[r²SCAN] Ti5Te [Cmmm, #65]: elastic constant (C44) = 69.1 GPa, elastic constant (C55) = 106 GPa, elastic constant (C66) = 51.7 GPa
[r²SCAN] SrMgIr2Ga2 [P-3m1]: width of hyperbolic range = 0.01 eV, mean interband ε2 from 800 to 2500 nm = 27